Simulation summary

crystal, space group, functional, result
tetragonal Sr2MgPt4Si3, "P-4m2, #115", DFT-r2SCAN, elastic constant (C11) 153 GPa; elastic constant (C12) 83.0 GPa; elastic constant (C13) 106 GPa; elastic constant (C33) 154 GPa; elastic constant (C44) 50.9 GPa; elastic constant (C66) 14.1 GPa
Bi6ZnP2O14F2, C2/c, DFT-r2SCAN, "electrons per atom (filled shells, Bi 6s) 1.8; band centre from the valence band top (filled shells, Bi 6s) -8.07 eV; electrons per atom (filled shells, Bi 6p) 1.3; band centre from the valence band top (filled shells, Bi 6p) -3.32 eV; electrons per atom (filled shells, Zn 3d) 9.9; band centre from the valence band top (filled shells, Zn 3d) -4.14 eV"
monoclinic FrNaFe2Cl8, "C2/m, #12", r2SCAN+U+rVV10 shifted to the HSE06 gap, refractive index at long wavelengths 1.72; electronic permittivity 2.96; refractive index at 589 nm 1.77; birefringence at long wavelengths 0.023; birefringence at 589 nm 0.028; Abbe number 17
orthorhombic ZrGeTe4, "Cmc21, #36", r2SCAN+rVV10, hole mass (along c) 0.31 m_e; hole mass (along b) 0.60 m_e; hole mass (along a) 0.84 m_e
orthorhombic WMo2Ru5, "Fmm2, #42", DFT-r2SCAN, field gradient Vzz (W) -8.13 ×10²¹ V/m²; field gradient's asymmetry (W) 0.76; field gradient Vzz (Mo) 2.49 ×10²¹ V/m²; field gradient's asymmetry (Mo) 0.56; quadrupole coupling size (Mo) 1.32 MHz; highest NQR line (Mo) 0.376 MHz
orthorhombic Sr2BiInTe5, "Cmc21, #36", r2SCAN+rVV10, volume 34.5 Å³ per atom
cubic Ti6PdBi, "Pm-3, #200", DFT-r2SCAN, bulk modulus 118 GPa
Mg4Bi, I4/m, DFT-r2SCAN, quadrupole coupling size (Bi) 153 MHz; highest NQR line (Bi) 25.4 MHz